{"formula": "ordered VPtS₁.₅Se₂.₅", "sg": "No. 1", "case": "Sb_V (next to 3 S and 3 Se), site fraction 1/4", "xc": "r2SCAN+rVV10", "net spin moment of the cell [μB]": 3.989, "largest spin moment on one atom [μB]": 1.658}
{"formula": "Zr6RuBi2", "sg": "P31m", "case": "Ti substituting for Zr (13-fold site), 1 in 18", "xc": "r²SCAN", "density of states within about 0.4 eV of the Fermi level [states/eV per atom]": 0.872}
{"formula": "ordered CdS₀.₆Se₀.₄", "sg": "No. 5", "case": "neutral Sᵢ, relative to the pure elements, supercell of 30 atoms", "xc": "LDA", "remark": "doubtful: it includes the strain energy of another functional's geometry", "formation energy [eV]": 1.10}
{"formula": "Cd₂BeMg₃Se₆", "sg": "No. 1", "xc": "mTASK", "electron effective mass [electron masses]": 0.28}
{"formula": "PtVSe₃Te", "sg": "No. 6", "xc": "HSE03", "magnetic moment [μB per atom]": 0.17}
{"formula": "In₃AgAu₆", "sg": "No. 11", "case": "(010) slab, slab thickness = 4.6 Å", "xc": "GGA-PBEsol", "surface energy [J/m²]": 0.82}
{"formula": "Ir₄TiSc₃", "sg": "No. 123", "case": "(110) slab, slab thickness = 4.4 Å", "xc": "HISS", "density of states within about 0.2 eV of the Fermi level [states/eV per atom]": 0.317}
{"formula": "ZnAu₂Hf", "sg": "No. 225", "case": "(110) slab, slab thickness = 9.2 Å", "xc": "LDA", "calculated band gap [eV]": 0.00}
{"formula": "FeRuTiGe", "sg": "No. 216", "case": "Tl_Ge, site fraction 1/8", "xc": "r²SCAN", "lattice constant a [Å]": 5.948, "mean distance from the doped site to its 8 nearest neighbours [Å]": 2.663, "change in volume per atom [%]": 2.084}
{"formula": "Pb₁₂S₁₀TeSe", "sg": "No. 12", "xc": "GGA-PBEsol", "volume [Å³ per atom]": 26.6}
{"formula": "SbTeSe", "sg": "No. 2", "xc": "GGA-PBEsol", "remark": "doubtful: the k-mesh, or the interpolation on it, may be too coarse", "volume [Å³ per atom]": 28.8}
{"formula": "SrCoSeO6", "sg": "P312", "case": "neutral Sr interstitial, 27-atom cell", "xc": "HSE", "remark": "doubtful: the run may have ended in a false, metastable or unconverged electronic or spin state", "net spin moment of the cell [μB]": 1, "largest spin moment on one atom [μB]": 0.663}
{"formula": "ordered PbCdS₁.₅Te₀.₅", "sg": "No. 1", "case": "neutral Fᵢ, relative to the pure elements, supercell of 32 atoms", "xc": "r²SCAN", "formation energy [eV]": -2.48}
{"formula": "open-framework Si (Si24)", "sg": "Cmcm", "case": "Nb substituting for Si (site 2 of 3), 1 in 36", "xc": "GGA-PBEsol", "substitution energy [eV]": 3.11}
{"formula": "Cu4Ga3AlO8", "sg": "P2/m", "case": "Ag substituting for Cu (site 1 of 2), 1 in 8", "xc": "r2SCAN+rVV10+SOC", "calculated widest gap near the Fermi level [eV]": 1.370, "calculated gap between filled and empty levels [eV]": 1.370}
{"formula": "SnAt2", "sg": "P63mc", "xc": "HSE", "calculated band gap [eV]": 1.55}
{"formula": "Al₃RuHf₂", "sg": "No. 166", "case": "neutral Al_Ru, 24-atom host supercell", "xc": "rev-vdW-DF2", "density of states within about 0.4 eV of the Fermi level [states/eV per atom]": 0.715}
{"formula": "SnHgSe", "sg": "No. 156", "xc": "rSCAN", "remark": "doubtful: the gap is so narrow that the bands may be inverted", "hole mass (harmonic mean over directions) [m_e]": 0.400}
{"formula": "SnAuAs", "case": "slab model of the (11-20) surface, film thickness ~8 Å, plane indexed on the ordered lattice, Hg replacing the outermost Au atoms", "xc": "GGA-PBEsol", "density of states within about 0.2 eV of the Fermi level [states/eV per atom]": 0.397}
{"formula": "TlPbCsBr₆", "sg": "No. 149", "case": "(11-20) slab, slab thickness = 7.5 Å", "xc": "HSE", "surface energy [J/m²]": 0.03}
{"formula": "NiFe₅Hf₆", "sg": "No. 71", "case": "neutral Hf_Fe (site 2 of 3), 24-atom host supercell", "xc": "mBEEF", "density of states within about 0.4 eV of the Fermi level [states/eV per atom]": 0.768}
{"formula": "Pd₃PtSb", "sg": "No. 12", "case": "In_Pd (next to 6 Pd, 1 Pt and 5 Sb), site fraction 1/18", "xc": "PET-MAD-S 1.6 (machine-learned potential)", "substitution energy [eV]": 0.09}
{"formula": "RhCa₂", "sg": "No. 225", "case": "(111) slab, slab thickness = 3.9 Å", "xc": "CHGNet 0.3.0 (machine-learned potential)", "surface energy [J/m²]": 0.51}
{"formula": "ordered Ba₀.₅Sr₀.₅Al₂Ge₂", "sg": "No. 65", "xc": "PET-MAD-S 1.6 (machine-learned potential)", "remark": "doubtful: it relaxed to a cell whose proportions differ from the given one's by over 8%", "formation energy [eV per atom]": -0.46}
{"formula": "BaO₈Cl₂", "sg": "No. 70", "case": "neutral Hᵢ, 44-atom host supercell", "xc": "DD-RSH-CAM", "remark": "doubtful", "calculated widest gap near the Fermi level [eV]": 6.169}
{"formula": "SnGa₂₀P₁₅Sb₆", "sg": "No. 8", "xc": "r2SCAN+rVV10", "remark": "doubtful", "largest spin moment on one atom [μB]": 0.040}
{"formula": "In₄AgAu", "sg": "No. 123", "case": "(101) slab, slab thickness = 15.1 Å", "xc": "OFR2", "remark": "doubtful: it includes the strain energy of another functional's geometry", "surface energy [J/m²]": 0.66}
{"formula": "TaNbW2Co8", "sg": "P3m1", "case": "Fe substituting for Co (site 2 of 4), 1 in 24", "xc": "r²SCAN", "density of states within about 0.4 eV of the Fermi level [states/eV per atom]": 1.046, "spin polarisation near the Fermi level [%]": -33.16, "net spin moment of the cell [μB]": 43.87, "largest spin moment on one atom [μB]": 2.721}
{"formula": "IrMg₃Ca₂", "sg": "No. 194", "case": "(10-10) slab, slab thickness = 10.2 Å", "xc": "GGA-PBEsol", "density of states within about 0.2 eV of the Fermi level [states/eV per atom]": 0.680}
{"formula": "RhNb₄", "sg": "No. 166", "case": "(11-20) slab, slab thickness = 9.1 Å", "xc": "rev-vdW-DF2", "density of states within about 0.2 eV of the Fermi level [states/eV per atom]": 1.070}
{"formula": "ordered Hf₀.₅Zr₀.₅TiAs", "sg": "No. 107", "xc": "r²SCAN", "density of states within about 0.2 eV of the Fermi level [states/eV per atom]": 0.455}
{"formula": "InYSe₃", "sg": "No. 161", "case": "(11-20) slab, slab thickness = 3.5 Å", "xc": "GGA-PBEsol", "surface energy [J/m²]": 0.58}